First-principles data

We ran r2SCAN on Hf4ZnGe (space group P4/mcc, No. 124) and found that its average volume per atom is 19.3 Å³/atom.